DFT results

ZnBe2S3 in Cmc21 was studied in r²SCAN, where its formation energy equals -1.1 eV/atom.

Ti2Ta in P6/mmm was studied in GGA-PBEsol, where its formation energy equals 0.1 eV/atom.